[PET-OMat-S (machine-learned potential)] hafnium gallium silicide (Hf4Ga3Si5) (space group Cm): ΔHf = -0.49 eV/atom
[PET-MAD-S 1.6 (machine-learned potential)] Cu2PtIn (space group I4/mmm): ΔHf = -0.22 eV/atom